CdZnTeSe in Cc, (010) surface, ending in CdTe over ZnSe; r²SCAN+rVV10; outward relaxation of surface Cd atoms relative to the slab center: -0.55 Å; outward relaxation of surface Te atoms relative to the slab center: 0.25 Å
Ti5Al2C3 in R-3m, (10-11) surface, ending in Ti over Ti and C; r2SCAN; work function: 3.76 eV
Al2 Ga1 Sb3 in Cc, point defect O_Sb, on the 4a site, fractional coordinates 0.12, 0.25, 0.88; r²SCAN+rVV10 with HSE06 band edges (remark: further charges may be stable); zero-phonon line (ZPL) for electron capture at q = +1: 0.99 eV; Franck–Condon shift for electron capture at charge +1: 0.37 eV; mean phonon energy E_ph for capture of an electron by the +1 charge state: 15 meV; HR factor S, lower limit (e⁻ capture, charge state +1): 25.1; classical barrier height E_b for radiationless electron capture at defect charge +1: 0.25 eV; E_em (radiative e⁻ capture, initial charge +1): 0.62 eV
2H-molybdenum disulphide, W_Mo-O_S associate; r2SCAN; binding energy (O_S (q = 0) + W_Mo (q = 0) -> (O_S-W_Mo) (q = 0), positive if bound): 0.06 eV
Y2MoO3(SeO3)3 in P-1, N on O's site, site 2i at 0.08 0.6 0.38; r²SCAN with HSE06 band edges; number of singly occupied orbitals in the +1 charge state: 0.00; number of singly occupied orbitals in the 0 charge state: 1; number of singly occupied orbitals in the -1 charge state: 0.00
c-indium(III) oxide, point defect C_O; r2SCAN (remark: C_O(+6) may not be converged); metastable (6+/5+) thermodynamic transition level above the valence band edge: 0.59 eV
Ba2Nb6O15(TeO3)2 in C2/m, (111) surface, ending in O over O, Te, O, Ba and O; r2SCAN; occupied surface-state energy referenced to the valence band top: 0.21 eV; isotropic part of the surface stress tensor (positive for tension): 1.4 N/m
sillenite Bi12TiO20; r2SCAN; energy above hull (E_hull): 0.0 meV per atom; cohesive energy (E_coh): 4.18 eV per atom; crystallographic density D_x: 8.96 g/cc; ΔE_f with SOC: -1.329 eV per atom; vs experiment: density 9.1 g/cm³ (sillenite, single crystal, pycnometry)
gadolinium niobate (GdNbO4) in I41/a, (101) slab, terminated by GdO over O, from the bulk band edges; HSE06; EA: 0.96 eV
cesium scandium molybdate (CsScMo2O8) in P-3m1, point defect F_O, Wyckoff 2d, x = 1/3, y = 2/3, z = 0.06, chemical potentials most favourable to this defect; r²SCAN with HSE06 band edges (remark: further charges may be stable); defect formation enthalpy with the Fermi energy at midgap: 0.20 eV
Ba1 Hf1 N2 in P4/nmm, point defect Al_Hf; r²SCAN with HSE06 band edges; zero-phonon line (ZPL) for electron capture at q = 0: 1.57 eV; Franck–Condon shift for electron capture at charge 0: 0.56 eV; mean phonon energy E_ph for capture of an electron by the 0 charge state: 45 meV; HR factor S, lower limit (e⁻ capture, charge state 0): 12.4; classical barrier height E_b for radiationless electron capture at defect charge 0: 0.46 eV; E_em (radiative e⁻ capture, initial charge 0): 1.02 eV
gallium(III) nitride (GaN), Ga_i-Mn_Ga associate; HSE06 (remark: Mn_Ga–Ga_i(+2) has rearranged away from the named sites; shallow levels aren't counted); highest thermodynamically stable charge state: 2 e